Calculated properties

Task: estimate the r²SCAN result for BaLaPd2P2 (space group P-3m1) (at 6 GPa).
Answer: lowest optical-branch frequency at the BZ center (negative for an imaginary mode) 78.85 cm⁻¹

Task: estimate the r²SCAN result for NaZnSO4F (space group C2/c).
Answer: lowest optical-branch frequency at the BZ center (negative for an imaginary mode) 22.47 cm⁻¹

Task: estimate the HSE result for C15 NbCr2 (space group Fd-3m).
Answer: lowest optical-branch frequency at the BZ center (negative for an imaginary mode) 201.5 cm⁻¹

Task: estimate the r²SCAN result for ordered AlSb0.5As0.5 (space group P4/mmm) (+2.4% uniaxial strain along [110], other dimensions held).
Answer: lowest optical-branch frequency at the BZ center (negative for an imaginary mode) -121.2 cm⁻¹

Task: estimate the r2SCAN+D3(BJ) result for tellurium dioxide (space group P4_2/mbc).
Answer: lowest optical-branch frequency at the BZ center (negative for an imaginary mode) -69.03 cm⁻¹

Task: estimate the GGA-PBEsol result for ordered Ga0.75Al0.25P0.75As0.25 (space group R3m).
Answer: lowest optical-branch frequency at the BZ center (negative for an imaginary mode) 61.68 cm⁻¹, average lattice thermal conductivity at 300 K 46.45 W/mK, κL perpendicular to c at 300 K 50.29 W/mK, c-axis κ_lat at 300 K 38.76 W/mK and average lattice thermal conductivity of the isotopically pure crystal at 300 K 48.16 W/mK

Task: estimate the r²SCAN result for KTaF6 (space group Fm-3m) (on the lattice of TlTaF6) (remark: doubtful: two programs disagree under PBEsol).
Answer: lowest optical-branch frequency at the BZ center (negative for an imaginary mode) 47.17 cm⁻¹

Task: estimate the GGA-PBEsol result for Zn6MgSe7 (space group R3m).
Answer: lowest optical-branch frequency at the BZ center (negative for an imaginary mode) 25.21 cm⁻¹, mean electronic dielectric constant ε∞ 7.015, average lattice thermal conductivity at 300 K 12.08 W/mK, κL perpendicular to c at 300 K 12.81 W/mK, average lattice thermal conductivity of the isotopically pure crystal at 300 K 12.58 W/mK and zero-frequency electronic refractive index (directional average) 2.649

Q: What does r2SCAN+D3(BJ) give for Bi2SrO4 (space group C2/m) (+2% uniaxial strain along [001])?
A: The lowest optical-branch frequency at the BZ center (negative for an imaginary mode) is 34.39 cm⁻¹.

Q: What does rVV10 give for ordered AuTlI1.5Br2.5 (space group P1) (+1.5% biaxial strain in the (001) plane)?
A: The lowest optical-branch frequency at the BZ center (negative for an imaginary mode) is 22.83 cm⁻¹.

Task: estimate the PET-OMAD-S (machine-learned potential) result for Cd4HgSTe4 (space group R3m).
Answer: lowest optical-branch frequency at the BZ center (negative for an imaginary mode) 17.58 cm⁻¹

Task: estimate the EAM (force field) result for D019 WCo3 (space group P63/mmc) (-2% biaxial strain in the (0001) plane).
Answer: lowest optical-branch frequency at the BZ center (negative for an imaginary mode) -85.63 cm⁻¹

Task: estimate the vdW-DF3-opt1 result for Al3CoPt2 (space group P4/mmm).
Answer: lowest optical-branch frequency at the BZ center (negative for an imaginary mode) 49.16 cm⁻¹

Q: What does GGA-PBEsol give for Zn3AuPd2 (space group P4/mmm) (at 2.5 GPa)?
A: The lowest optical-branch frequency at the BZ center (negative for an imaginary mode) is 65.12 cm⁻¹.

Q: What does GGA-PBEsol give for Cu2BaSi (space group P6_3/mmc)?
A: The lowest optical-branch frequency at the BZ center (negative for an imaginary mode) is 41.75 cm⁻¹, the phonon contribution to the basal-plane electrical resistivity at 300 K is 17.59 micro-ohm cm, the phonon-limited resistivity along the c axis at 300 K is 55.96 micro-ohm cm, the electron-phonon interaction constant lambda is 0.412 and the electronic mean free path ℓ at 300 K is 8.824 nm.

Q: What does vdW-DF3-opt2 give for strontium orthosilicate (space group I4/mmm)?
A: The lowest optical-branch frequency at the BZ center (negative for an imaginary mode) is 147.3 cm⁻¹.

Task: estimate the GGA-PBEsol result for In6CdZn2Y3 (space group C2/m) (+2% uniaxial strain along [010], other dimensions held).
Answer: lowest optical-branch frequency at the BZ center (negative for an imaginary mode) 43.30 cm⁻¹

Task: estimate the GFN1-xTB (tight binding) result for B3N2P (space group I-4m2) (at 3 GPa).
Answer: lowest optical-branch frequency at the BZ center (negative for an imaginary mode) 328.5 cm⁻¹

Q: What does PET-OMAD-S (machine-learned potential) give for LaAuGa6 (space group P4/mmm) (at 20 GPa)?
A: The lowest optical-branch frequency at the BZ center (negative for an imaginary mode) is 25.27 cm⁻¹.

Task: estimate the PET-OMat-S (machine-learned potential) result for rock-salt scandium monosulfide (space group Fm-3m) (+3.6% uniaxial strain along [110]).
Answer: lowest optical-branch frequency at the BZ center (negative for an imaginary mode) 291.6 cm⁻¹

Q: What does LDA give for SnSr2I6 (space group C2/m) (+3% biaxial strain in the (001) plane, other dimensions held)?
A: The lowest optical-branch frequency at the BZ center (negative for an imaginary mode) is 11.47 cm⁻¹.

Q: What does LDA give for LaZnSi (space group P-6m2) (+3% biaxial strain in the (0001) plane)?
A: The lowest optical-branch frequency at the BZ center (negative for an imaginary mode) is 106.9 cm⁻¹.

Q: What does HSE give for ordered Ga0.75Al0.25P0.25As0.75 (space group R3m) (+2.4% biaxial strain in the (11-20) plane)?
A: The lowest optical-branch frequency at the BZ center (negative for an imaginary mode) is 54.64 cm⁻¹.

Task: estimate the r2SCAN+D4 result for CuNaC2 (space group P4/mmm) (-2% biaxial strain in the (110) plane).
Answer: lowest optical-branch frequency at the BZ center (negative for an imaginary mode) 101.3 cm⁻¹